DFT results

[ωB97M-V//ωB97X-D3(BJ)] dissociative electron attachment to gas-phase SiHClI yielding SiClI⁻ + H (remark: not checked against measurements): 0 K thermochemical limit for the reaction = 0.50 eV
[PBE0-D3(BJ)//ωB97X-D3(BJ)] the gas-phase dissociative ionization e⁻ + RhCl(CO)2 → RhCl(CO) + CO⁺ + 2 e⁻ (remark: not checked against measurements; a ground state's spin is unsure): 0 K thermochemical limit for the reaction = 15.91 eV
[r²SCAN-D4//ωB97X-D3(BJ)] reaction In(NH2)(g) + e⁻ → In⁺(g) + NH2(g) + 2e⁻ (remark: not checked against measurements): 0 K thermochemical limit for the reaction = 8.84 eV
[CCSD(T)//ωB97X-D3(BJ)] the gas-phase ion-pair formation e⁻ + Me2CO → CH3CO⁺ + CH3⁻ + e⁻, parent molecule: acetone (remark: not checked against measurements): 0 K thermochemical limit for the reaction = 10.44 eV
[r²SCAN-D4//ωB97X-D3(BJ)] gas-phase dissociative electron attachment e⁻ + TeMe(NCO) → Te(NCO)⁻ + CH3 (remark: not checked against measurements): 0 K thermochemical limit for the reaction = -0.28 eV
[B2GP-PLYP-D3(BJ)//ωB97X-D3(BJ)] reaction NbFCl(g) + e⁻ → NbF⁺(g) + Cl⁻(g) + e⁻ (remark: not checked against measurements; an electronic state is unsure): 0 K thermochemical limit for the reaction = 8.98 eV
[PBE0-D3(BJ)//ωB97X-D3(BJ)] appearance of Cl⁺ from gaseous MoCl4 under electron impact (co-products: MoCl3 + 2 e⁻) (remark: not checked against measurements): 0 K thermochemical limit for the reaction = 16.40 eV
[PBE0-D3(BJ)//ωB97X-D3(BJ)] gas-phase reaction e + SiCl(NH3) → NH3⁺ + SiCl + 2e (remark: not checked against measurements): 0 K thermochemical limit for the reaction = 10.97 eV
[CCSD(T)//ωB97X-D3(BJ)] electron-impact dissociative attachment of GaHFCl gas forming GaHCl and F⁻ (remark: not checked against measurements): 0 K thermochemical limit for the reaction = 2.19 eV
[PBE0-D3(BJ)//ωB97X-D3(BJ)] Co(CO)3⁻ formation through loss of neutral SiH3 in DEA to gaseous Co(SiH3)(CO)3 (remark: not checked against measurements; the double hybrid and the other functionals disagree): 0 K thermochemical limit for the reaction = 0.43 eV
[r²SCAN-D4//ωB97X-D3(BJ)] appearance of O⁺ from gaseous CrOBr under electron impact (co-products: CrBr + 2 e⁻) (remark: not checked against measurements): 0 K thermochemical limit for the reaction = 18.88 eV
[B2GP-PLYP-D3(BJ)//ωB97X-D3(BJ)] the gas-phase ion-pair formation e⁻ + LuI2 → LuI⁺ + I⁻ + e⁻ (remark: not checked against measurements): 0 K thermochemical limit for the reaction = 6.98 eV